The etch reaction GaF3(s) + 3 H2(g) → GaH3(g) + 3 HF(g) of GaF3 (bulk) (space group R-3c) was studied in HSE06-D3(BJ)//r2SCAN+rVV10 (remark: only r2SCAN+rVV10 has a lab check's verdict), where its net reaction energy per atom removed equals 4.05 eV.
K on Ga's site in zinc-blende GaSb (space group F-43m) was studied in DD-RSH-CAM (remark: an unsure finite-size correction; spin-orbit coupling matters here, and is left out; not converged with the cell's size), where its (0/-2) thermodynamic transition level above the valence band edge equals 0.37 eV and its (0/-2) thermodynamic transition level below the conduction band edge equals 0.64 eV.
A complex of Mg substituting for Hf and N substituting for O (Mg(Hf)–N(O)) in orthorhombic hafnium oxide (HfO2) (space group Pca2_1) (charge +2, spin 1/2, on the O site with 3 Hf at a mean 2.10 Å, about C1 symmetry, nucleus: Mg with 6 O at 1.93 to 2.36 Å and 1 N at 2.29 Å, part of the defect, 2.29 Å from the atom with the most spin) was studied in HSE06 (remark: the electron may be partly the host's own), where its ²⁵Mg nuclear quadrupole coupling constant equals 12.8 MHz, its quadrupolar asymmetry parameter η_Q equals 0.79, its Voronoi spin population of the atom equals 0.004 electrons, its PAW-sphere s spin population of the atom equals -0.001 electrons, its p-projected spin magnetization within the atom's PAW sphere equals -0.001 electrons and its integrated d spin density inside the atomic PAW sphere equals 0.001 electrons.
Hf0.5Zr0.5O2:Li (Pca2₁, 6.25% cation-site substitution, 4.69% of O sites vacant for charge balance) (unstressed, one Hf15Zr15Li2O61 special quasi-random structure, single-domain, long axis labelled 1, positive 3 along the polarization relative to the fluorite parent phase) was studied in r2SCAN (remark: not checked against measurements; the polar phase is strongly distorted), where its piezoelectric modulus d31 equals 5.4 pm/V, its piezoelectric modulus d32 equals -5.2 pm/V, its piezoelectric modulus d15 equals 3.3 pm/V and its piezoelectric modulus d24 equals 13.3 pm/V.
Within r2SCAN, the defect pair of interstitial oxygen and off-center fluorine substituting for ruthenium in hexagonal Ru (space group P63/mmc) (supercell: 96 sites, separation: 3.36 Å, shared host neighbors: none, Ru neighbors: 3 for F, 4 for O) is found to have a V_rel(pair) − ΣV_rel(isolated defects) of 0.2 Å3, a largest displacement among the host lattice atoms of 0.32 angstrom, a QTAIM atomic charge q(F) of -0.69 e, a nearest F–Ru separation of 2.18 angstrom, a displacement of F from the ideal lattice site of 0.68 angstrom and a QTAIM atomic charge q(O) of -0.97 e.
Within RPBE, a single Ta atom adsorbed on the W(110) surface at a biaxial tensile strain of 3% (remark: not checked against measurements) is found to have an E_d (hopping, easiest direction) of 0.771 eV.
An O atom (bonded to 1 In and 3 Zn; 3.14 Å from the defect) at an O vacancy (charge 0; the missing O was bonded to 3 Zn; nearest metals Zn at 1.5 Å, Zn at 1.7 Å, Zn at 1.7 Å, Zn at 2.9 Å and Zn at 3.2 Å) in amorphous In-Zn oxide (In:Zn = 1:2) was studied in HSE06 on r2SCAN geometries (remark: such values missed their lab check; a learned potential made the glass), where its ¹⁷O quadrupolar coupling constant C_Q equals 1.17 MHz.
Within r2SCAN+rVV10, a C atom (bonded to 3 H and C; one of 6 alike) of intact adsorbed W(NtBu)2(NMe2)2 on bare Ir(111) slab (coverage 0.63 × 10¹⁴ cm⁻²) is found to have a d_C-H of 1.09 angstrom, a bond distance R(C–C) of 1.53 angstrom and a vertical offset Δz from the highest non-H atom of the pre-adsorption surface of 5.0 angstrom.
A complex of Hf substituting for Al and N substituting for O (Hf(Al)–N(O)) in rhombohedral lanthanum aluminate (space group R-3c) (charge 0, atom: Hf with 1 N at 1.98 Å and 5 O at 2.03 to 2.09 Å, part of the defect) was studied in r2SCAN, where its Hf Bader charge q (ground state) equals 2.44 e.
Within rev-vdW-DF2, the band of the Si-H stretch of SiH bonded to three Si (5 modes per cell) at the reacting site before the step Si-H* + Hf(MeCp)2Me(OMe) → Si-Hf(MeCp)2(OMe)* + CH4 on Si(100)-(2×1)-H phase with all dimers doubly occupied as H–Si–Si–H (1.2 nm² surface cell) is found to have an average bond length for the stretching mode of 1.505 angstrom.
Pca2₁ HfO2 with 12.5% Ti on the cation sites (coherent with the (001) plane of the polar phase at 0% biaxial strain, in its own most stable orientation, one SQS supercell (Hf28Ti4O64)) was studied in r2SCAN+rVV10, where its average Bader charge of Ti equals 2.36 e, its average Bader charge of Hf equals 2.73 e and its average Bader charge of O equals -1.34 e.
the reaction NiCp(NO)(g) + 23/4 O2(g) → Ni(s) + 5 CO2(g) + 1/2 N2(g) + 5/2 H2O(g) was studied in CCSD(T) with measured sublimation enthalpies, where its 298 K reaction enthalpy equals -28.03 eV.
Within RPBE//r2SCAN+rVV10, the removal of one surface atom as MoBr4(g) on initially unpassivated molybdenum (100) surface with bromine adsorbed to an areal density of 10.1 atoms/nm² (0.79 nm² supercell) (remark: not checked against measurements; an upper bound; r2SCAN+rVV10's magnetism here may be an artefact) is found to have a minimum removal energy over the sites sampled, any ligands coming from the surface of 1.85 eV.
tetragonal dititanium nitride (Ti2N) (space group P4_2/mnm) (anti-rutile-type structure, in tension along [001], other stresses relaxed) was studied in r2SCAN, where its true tensile stress at 1% strain equals 4.05 GPa, its true tensile stress at 2.5% strain equals 9.66 GPa, its true tensile stress at 5% strain equals 17.7 GPa, its true tensile stress at 7.5% strain equals 24.1 GPa, its true tensile stress at 10% strain equals 28.9 GPa and its true tensile stress at 12.5% strain equals 32.7 GPa.
An O atom (in a molecule with no bond to the surface; bonded to H and C; donating an H bond to O) of intact adsorbed tBuCOOH on α-cristobalite SiO2(101) surface with 2.4 OSi(CH3)3 and 2.4 OH groups per nm² (coverage 0.61 × 10¹⁴ cm⁻²) was studied in PBEsol ΔSCF on r2SCAN+rVV10 geometries (remark: its lab check passed, but had no case like this; one of several forms of this termination; at best metastable, as a reacted form is lower), where its O 1s binding energy (referenced to the vacuum level of the adsorbate-free surface, calibrated to one measured line) equals 538.41 eV and its E_B(O 1s) − E_B(substrate O 1s) equals 1.19 eV.
a wurtzite-phase Al0.67Sc0.33N(0001) layer between two molybdenum (110) contacts held at the same potential (8 cation planes thick, ordered alloy with zigzag chains of the rarer cation, bcc Mo strained to fit the film, single domain, with Ti in place of the metal of the electrode's first plane at its top interface, polarized away from the top interface, planes counted from the interface that the polarization points away from) was studied in r2SCAN+rVV10 (remark: not checked against measurements), where its Fermi-level density of states of cation layer 1 equals 0.075 per eV per cation, its Fermi-level density of states of cation layer 2 equals 0.0093 per eV per cation, its Fermi-level density of states of cation layer 3 equals 0.0013 per eV per cation, its Fermi-level density of states of cation layer 4 equals 0.00018 per eV per cation, its Fermi-level density of states of cation layer 5 equals 0.00028 per eV per cation and its Fermi-level density of states of cation layer 6 equals 0.0013 per eV per cation.